Relaxed structures from a DFT study of the gas-phase ligand exchange BBr3 + Al(CH3)2Cl → BBr2Cl + Al(CH3)2Br

They can include metastable forms and fragments. Learned potentials proposed many of the starting structures.

The products' complex (1 Al, 1 B, 3 Br, 2 C, 1 Cl and 6 H atoms, singlet), relaxed in ωB97X-D3(BJ):
14
pbc="F F F"
Br 2.369 -3.092 -1.663
B 1.981 -1.545 -0.552
Br 0.337 -1.979 0.694
Br 1.193 -0.006 -1.758
Al -0.467 0.265 0.048
C 0.231 1.542 1.323
H 0.15 2.574 0.941
H -0.322 1.5 2.277
H 1.294 1.347 1.541
C -2.243 0.097 -0.705
H -2.998 -0.063 0.084
H -2.309 -0.748 -1.409
H -2.533 1.012 -1.25
Cl 3.317 -0.902 0.43

An intermediate (1 Al, 1 B, 3 Br, 2 C, 1 Cl and 6 H atoms, singlet), relaxed in ωB97X-D3(BJ):
14
pbc="F F F"
Br 1.29 -0.223 3.323
B 0.904 -1.434 1.848
Br 1.332 -3.308 2.137
Br -1.133 -1.258 1.328
Al -0.221 0.207 -0.426
C -0.696 -0.499 -2.164
H -0.564 -1.592 -2.211
H -1.749 -0.278 -2.409
H -0.078 -0.051 -2.961
C -0.214 2.028 0.224
H 0.14 2.077 1.266
H -1.225 2.468 0.191
H 0.443 2.67 -0.387
Cl 1.772 -0.806 0.241
